Q: What does LDA give for AgHg2InSe3S (Cm) (remark: doubtful: it includes the strain energy of another functional's geometry)?
A: The energy of mixing from AgHg2InS4 and AgHg2InSe4 in the I-42m structure is 1.863 meV/atom.